DFT results

Sr2MoO4 in I4/mmm, on the lattice of Sr2VO4 / r²SCAN / ⟨d_NN⟩: 2.089 Å / mean Mo-site bond distance (CN = 6): 1.965 Å
CrN in P6_3/mmc, -1% [1-100] uniaxial strain / GGA-PBEsol / mean density of states in a window of roughly ±0.2 eV centred on E_F: 0.659 states/eV per atom / total energy per atom referenced to zero strain: 1.478 meV/atom / applied uniaxial stress (σ > 0 for tension): -6.047 GPa
Cs2InI5 in P4/mmm / GGA-PBEsol / Voigt–Reuss–Hill shear modulus: 3.37 GPa / aggregate Young's modulus Y (VRH): 9.05 GPa / elastic modulus C11: 20.05 GPa / elastic modulus C12: 1.62 GPa / elastic modulus C13: 3.61 GPa
Fe2RuNi2Cu in C2, UUD spin structure / LDA (VWN) / mean density of states in a window of roughly ±0.4 eV centred on E_F: 1.217 states/eV per atom / spin polarization ratio near the Fermi energy: -1.43 % / largest local spin magnetic moment μ_spin: 2.139 μ_B / total energy with respect to the ferromagnetically initialised state: 46.21 meV per Fe atom